Simulation summary

When H_i near the o-Hf$_{0.5}$Zr$_{0.5}$O$_2$(100)/a-Al$_2$O$_3$ interface (d = 2.1 Å from interface 2 into a-Al$_2$O$_3$, bonding: 1 O (q = +1), 1 Al (q = -1)) is calculated with hybrid DFT (HSE06) (remark: one site in one model; this method missed its lab check), the isotropic H-1 hyperfine coupling of the atom with the most spin (charge state 0) is 1228.5 MHz.